Within optPBE-vdW, a neutral vacant copper site (Va_Cu) in AgCuNiSn (No. 11) (32-atom supercell, referenced to the pure elements) (remark: doubtful: it includes the strain energy of another functional's geometry) is found to have an energy of formation of -0.22 eV.

Within N12, a neutral vacant silver site (Va_Ag) in AgZn7Ga4 (No. 164) (48-atom supercell, referenced to the pure elements) (remark: doubtful: it includes the strain energy of another functional's geometry) is found to have an energy of formation of 0.86 eV.

Within MACE-MPA-0 (machine-learned potential), a neutral vacant hafnium site (Va_Hf) (9-fold site) in Hf2TaMoSi2 (No. 31) (24-atom supercell, referenced to the pure elements) is found to have an energy of formation of 4.04 eV.

Within optB88-vdW, a neutral vacant tellurium site (Va_Te) (site 2 of 4) in HfZr2NbTe8 (No. 2) (24-atom supercell, referenced to the pure elements) is found to have an energy of formation of 2.80 eV.

Within SevenNet-l3i5 (machine-learned potential), a neutral vacant oxygen site (Va_O) (site 1 of 2) in K2AuAgO4 (No. 38) (32-atom supercell, referenced to the pure elements) is found to have an energy of formation of 1.47 eV.

Within N12, a neutral platinum self-interstitial (Pt_i) in PdPtGe (No. 186) (36-atom supercell, referenced to the pure elements) (remark: doubtful: it includes the strain energy of another functional's geometry) is found to have an energy of formation of 1.43 eV.

A neutral Au vacancy (site 7 of 7) in SrPtAu11 (P-1) (26-atom cell, from the pure elements) was studied in vdW-DF3-opt1 (remark: doubtful: it includes the strain energy of another functional's geometry), where its energy of formation equals 0.62 eV.

A neutral Sn interstitial in CuRh2Sn2 (Pmma) (30-atom cell, from the pure elements) was studied in PET-OMAD-S (machine-learned potential), where its energy of formation equals 0.46 eV.

A neutral Sc vacancy in ScVCr2O6 (R3) (40-atom cell, from the pure elements) was studied in r2SCAN+rVV10 (remark: doubtful: it includes the strain energy of another functional's geometry), where its energy of formation equals 6.20 eV.

Neutral antisite titanium on the aluminum sublattice (Ti_Al) in Ti2Al (No. 194) (supercell size: 36 atoms, chemical potential limit: Al-rich) was studied in MACE-MPA-0 (machine-learned potential), where its energy of formation equals 1.86 eV.

Within vdW-DF2, a neutral vacant cadmium site (Va_Cd) (site 2 of 2) in Cd3S2Se (No. 71) (30-atom supercell, referenced to the pure elements) (remark: doubtful: it includes the strain energy of another functional's geometry) is found to have an energy of formation of 1.83 eV.

Within HSE06, a neutral Se-on-P antisite in Zn4P6N12Se (I-43m) (46-atom cell, from the pure elements) is found to have an energy of formation of 8.13 eV.

A neutral Zn interstitial in LaScZn2 (P4/mmm) (32-atom cell, from the pure elements) was studied in r2SCAN, where its energy of formation equals 1.50 eV.

A neutral niobium self-interstitial (Nb_i) in Ba3MgTaNbO9 (No. 156) (30-atom supercell, referenced to the pure elements) was studied in r2SCAN, where its energy of formation equals 6.87 eV.

Neutral antisite calcium on the bismuth sublattice (Ca_Bi) in Ca5Bi3 (No. 193) (supercell size: 32 atoms, chemical potential limit: Ca-rich) was studied in HSE06 (remark: doubtful: it includes the strain energy of another functional's geometry), where its energy of formation equals 1.41 eV.

Within MACE-MPA-0 (machine-learned potential), a neutral vacant cobalt site (Va_Co) (site 2 of 3) in Co3Ni4Al7 (No. 6) (28-atom supercell, referenced to the pure elements) is found to have an energy of formation of 1.07 eV.

A neutral vacant silicon site (Va_Si) (site 1 of 5) in SiSn (No. 44) (supercell size: 30 atoms, chemical potential limit: Sn-rich) was studied in PET-OMAD-S (machine-learned potential), where its energy of formation equals 1.74 eV.

A neutral vacant silicon site (Va_Si) (next to 4 Si, 4 Ta and 4 Ti) in TaTi2Si3 (No. 10) (36-atom supercell, referenced to the pure elements) was studied in PBEsol, where its energy of formation equals 2.17 eV.

Within PBEsol, neutral antisite copper on the magnesium sublattice (Cu_Mg) in MgCu2GeSe4 (No. 121) (32-atom supercell, referenced to the pure elements) is found to have an energy of formation of 2.00 eV.

Within BEEF-vdW, a neutral H interstitial in RhCo3 (P63/mmc) (24-atom cell, Co-rich) (remark: doubtful: it includes the strain energy of another functional's geometry) is found to have an energy of formation of 0.37 eV.

Within MS1, a neutral vacant vanadium site (Va_V) (8-fold site) in V3O7 (No. 59) (supercell size: 40 atoms, chemical potential limit: O-rich) (remark: doubtful: it includes the strain energy of another functional's geometry) is found to have an energy of formation of 0.64 eV.

Within SevenNet-0 (machine-learned potential), a neutral vacant aluminum site (Va_Al) (site 2 of 4) in AgAl7 (No. 166) (supercell size: 32 atoms, chemical potential limit: Ag-rich) is found to have an energy of formation of 0.57 eV.

Within r2SCAN+SOC, a neutral vacant rhodium site (Va_Rh) in MgY2Rh (No. 123) (32-atom supercell, referenced to the pure elements) (remark: doubtful: it includes the strain energy of another functional's geometry) is found to have an energy of formation of 1.88 eV.

Neutral antisite cobalt on the copper sublattice (Co_Cu) (next to 5 Al, 2 Co and 4 Cu) in CoCu5Al4 (No. 12) (30-atom supercell, referenced to the pure elements) was studied in BEEF-vdW (remark: doubtful: it includes the strain energy of another functional's geometry), where its energy of formation equals -0.21 eV.